First-principles data

Within r2SCAN+SOC, hexagonal AgAl3AuSr [P63/mmc] is found to have a near-Fermi-level density of states (DOS, window half-width ≈ 0.4 eV) of 0.288 states/eV per atom.